Within PBE0, BiSbBr6 (C2) (remark: doubtful: it includes the strain energy of another functional's geometry) is found to have a formation energy referenced to the C2/m phases of BiBr3 and SbBr3 of 0.252 meV atom⁻¹.